Task: estimate the PBEsol result for K2CdZrO4 [I-4] (remark: doubtful).
Answer: orientationally averaged effective hole mass (harmonic average) 2.879 m_0

Q: What does LDA give for BaSrTiSe₄ [No. 11] (remark: doubtful)?
A: The orientationally averaged effective hole mass (harmonic average) is 0.687 m_0.

Task: estimate the PBEsol+D3 result for Na₄AuI₂Cl [No. 10] (remark: doubtful).
Answer: orientationally averaged effective hole mass (harmonic average) 0.627 m_0

Q: What does r2SCAN give for YAlOSe₂ [No. 129]?
A: The orientationally averaged effective hole mass (harmonic average) is 0.478 m_0.

Task: estimate the HSE06 result for Zn3PbTe4 [P-43m].
Answer: orientationally averaged effective hole mass (harmonic average) 0.505 m_0 and ΔH_mix relative to ZnTe (F4̄3m) and PbTe (F4̄3m) 90.46 meV/atom

Q: What does PBEsol give for Rb₄Br₂IClF₄ [No. 38] (remark: doubtful)?
A: The orientationally averaged effective hole mass (harmonic average) is 2.146 m_0.

Q: What does r²SCAN+D3(BJ) give for Sb₆S₃Se₂Te₄ [No. 8]?
A: The orientationally averaged effective hole mass (harmonic average) is 0.264 m_0.

Q: What does r²SCAN+D4 give for LiO2Cl [Cmcm] (remark: doubtful)?
A: The orientationally averaged effective hole mass (harmonic average) is 4.330 m_0.

Q: What does GLLB-SC give for TiSi₃C₄ [No. 38] (remark: doubtful)?
A: The orientationally averaged effective hole mass (harmonic average) is 0.831 m_0.

Q: What does LDA give for NaBaAlH6 [F-43m]?
A: The orientationally averaged effective hole mass (harmonic average) is 0.647 m_0.

Task: estimate the PBEsol result for Hf₂SnTiO₈ [No. 35].
Answer: orientationally averaged effective hole mass (harmonic average) 1.921 m_0, Hill shear modulus 100.4 GPa, E_VRH 260.6 GPa, Poisson's ratio νH in the Hill approximation 0.297 and speed of sound (longitudinal, polycrystalline) 6.773 km/s

Q: What does r2SCAN give for CsLiPtF6 [P312] (remark: doubtful)?
A: The orientationally averaged effective hole mass (harmonic average) is 6.457 m_0.